{"compound": "B2PSb", "space_group": "R3m", "method": "MACE-MPA-0 (machine-learned potential)", "remark": "without LO-TO splitting", "highest optical phonon frequency at Γ [cm^-1]": 563}
{"compound": "Hf2B3C", "space_group": "Imm2", "system": "on the lattice of Y2B3C", "method": "PET-OMAD-S (machine-learned potential)", "remark": "without LO-TO splitting", "highest optical phonon frequency at Γ [cm^-1]": 717}
{"compound": "Ga3Al2PAs4", "space_group": "R3m", "system": "-2.4% uniaxial strain along [11-20]", "method": "r2SCAN", "remark": "without LO-TO splitting", "highest optical phonon frequency at Γ [cm^-1]": 390}
{"compound": "Na2CaHfTe4", "space_group": "P2/m", "system": "-0.8% biaxial strain in the (001) plane", "method": "HSE06", "remark": "without LO-TO splitting", "highest optical phonon frequency at Γ [cm^-1]": 212}